wurtzite GaN co-doped with Li (16.7% of cation sites) and Ta (16.7% of cation sites), zero external stress, random alloy modelled by one Ga₃₂Li₈Ta₈N₄₈ SQS, no domain walls; hybrid DFT (HSE06) (remark: not checked against measurements); piezoelectric modulus e31 -0.34 C m⁻²; piezoelectric modulus e15 -0.18 C m⁻²; e31,f -0.71 C m⁻²